First-principles data

Q: What does r2SCAN+rVV10 give for Ba3Sr3Sb2P4 (P-62m)?
A: The dNN(P–P) is 2.31 Å, the dNN(Sb–Sb) is 2.85 Å, the minimum strontium–phosphorus bond distance d_min is 3.06 Å and the minimum barium–phosphorus bond distance d_min is 3.38 Å.

Q: What does r2SCAN+rVV10 give for barium palladium bismuth oxide (Ba7PdBi2O2) (I4/mmm)?
A: The formation enthalpy is -1.51 eV atom⁻¹.

Q: What does r2SCAN meta-GGA give for thallium strontium oxide (Tl2SrO4) (Pnma)?
A: The effective mass of holes in the c direction is 1.8 m₀, the hole effective mass along a is 1.9 m₀ and the hole effective mass along b is 3.8 m₀.

Q: What does r2SCAN meta-GGA give for YPd4ZnAl2 intermetallic (R-3m)?
A: The interband imaginary permittivity ε″ at 3 eV is 5.7 and the interband imaginary permittivity ε″ at 5 eV is 6.5.

Task: estimate the r2SCAN meta-GGA result for Ag3(AsO4)2 (P2_1/c).
Answer: O 2p orbital occupancy per atom 5.0 and normalized first moment of the occupied O 2p projected density of states about the VBM -3.36 eV

Q: What does r2SCAN meta-GGA give for cubic distrontium silicide (Fm-3m)?
A: The ∂Eg/∂p is -44.7 meV/GPa, the computed bandgap volume deformation potential αV is 1.38 eV, the computed derivative of the smallest direct gap with respect to ln V is 1.38 eV and the bulk modulus of elasticity is 30.9 GPa.

Task: estimate the r2SCAN with spin–orbit coupling result for RbZn4As3 (P4/mmm).
Answer: depth of the split-off band below the valence-band maximum 0.27 eV, spin-splitting energy ΔE (VB) 0.00 meV, valence-band linear Rashba/Dresselhaus spin-splitting coefficient 0.00 eV Å, magnitude of the conduction-band spin splitting 0.00 meV and coefficient α of the linear-in-k spin splitting in the conduction band 0.00 eV Å

Task: estimate the r2SCAN shifted to the HSE06 gap result for NaB15 (I212121).
Answer: computed absorption onset energy minus bandgap 0.76 eV, E_onset (direct absorption, α = 10/μm) 3.15 eV, direct optical absorption coefficient α at λ = 589 nm 0.00 per μm and η_max of an ideal 0.5 μm thick solar cell (direct transitions only) 4.6 %